1. Au2PdIn [P4/mmm], -3% biaxial strain in the (001) plane: LDA density of states within about 0.2 eV of the Fermi level 0.395 states/eV per atom, mean Fermi velocity 7.538 10⁵ m/s, energy relative to the unstrained cell 6.816 meV/atom, mean in-plane stress, positive in tension -2.642 GPa
2. Au3Sn [Pm-3m]: PBEsol density of states within about 0.2 eV of the Fermi level 0.364 states/eV per atom, shear modulus (Hill average) 5.72 GPa, Young's modulus (Hill average) 16.91 GPa, elastic constant C11 144.8 GPa, elastic constant C12 119.6 GPa, elastic constant C44 3.15 GPa